DFT results

triclinic Mg10ZnCdO12 [No. 2]
functional: DFT-PBE
energy relative to the composition-weighted average of Mg5ZnO6 and Mg5CdO6 in their C2/m forms: 5.917 meV/atom